Computed values

| compound | space group | case | theory | result |
|---|---|---|---|---|
| Cd3ZnTe2Se2 | Cmm2 | - | DFT (PBE) | formation energy per atom -0.53 eV/atom |
| CoNi2Si6(001) | Immm | 11.3 Å thin film | PET-OMat-S (machine-learned potential) | γ_surf 1.31 J/m^2 |
| Ni6Ge2P | P-62m | (10-10) surface, 5.3 Å film | DFT (PBEsol) | γ_surf 1.91 J/m^2 |
| PdSeS | Pca21 | (100) surface, 8.5 Å film | PET-MAD-S 1.6 (machine-learned potential) | γ_surf 0.72 J/m^2 |